Computed values

Task: estimate the r2SCAN meta-GGA result for Ru2Ta3Y (P4/mmm).
Answer: net magnetization 0.0 μB/atom